Simulation summary

DFT-r2SCAN predicts that Y in solid solution in hexagonal VN (P-6m2, hexagonal) (chemical potentials bounded by the elemental phases or spontaneous vacancy formation, competing compounds not considered) (remark: this method missed its lab check; a structure wasn't relaxed in its final electronic state; this route is in doubt) has an equilibrium activation energy for diffusion by the V vacancy mechanism, relative to its most stable site (V-rich limit) of 6.14 eV and an activation energy for V-vacancy-mediated diffusion at equilibrium under N-rich conditions, referenced to the most stable site of 3.43 eV.